Q: What does r²SCAN+rVV10 give for Ag1 Bi4 Y2 in #115?
A: The mean interband ε2 from 800 to 2500 nm is 27.

Q: What does r²SCAN+rVV10 give for Rb1 S5 Sr2 U1 in #71?
A: The mean Bader basin volume (Rb) is 30.7 Å³, the mean Bader basin volume (Sr) is 20.2 Å³, the mean Bader basin volume (U) is 17.7 Å³ and the mean Bader basin volume (S) is 35.1 Å³.